TiV15O24 (P1) was studied in r²SCAN+U, where its D_calc equals 4.88 g/cm³ and its signed distance to the hull of all other phases (positive above) equals 6 meV atom⁻¹.
NaSn4S8 (C2/m) was studied in r²SCAN+rVV10, where its D_calc equals 3.95 g/cm³, its signed distance to the hull of all other phases (positive above) equals 37 meV atom⁻¹, its E_coh per atom equals 3.63 eV atom⁻¹ and its electronic DOS g(EF) equals 0.24 per eV per atom.